## C2H6 on chlorinated rutile TiO2(110) (2.6 terminal Cl and 2.6 bridging Cl per nm²), molecular adsorption, coverage 0.87 nm⁻²
r²SCAN+rVV10 results
d_min(H_ads-Ti_surf): 2.39 angstrom
largest change in d(C–H) from the free to the adsorbed molecule: 0.011 angstrom
largest C-C bond length change, adsorbed minus free molecule: -0.006 angstrom